DFT results

NiCuAl<sub>2</sub> (space group R3m, #160), (11-20) surface plane, 8.2 Å film by SOGGA → calculated E<sub>gap</sub> 0.0 eV
SrSiO<sub>3</sub> (space group Pna2<sub>1</sub>, #33), (010) surface plane, 22.5 Å film by HSE12s → calculated E<sub>gap</sub> 5.6 eV
KNaZnO<sub>2</sub> (space group C2/c, #15), (001) surface plane, 4.4 Å film by HSE06 → calculated E<sub>gap</sub> 3.0 eV
IrNiCu4 (space group P4/mmm), (101) surface, 10.1 Å film by HSE06 → calculated E<sub>gap</sub> 0.0 eV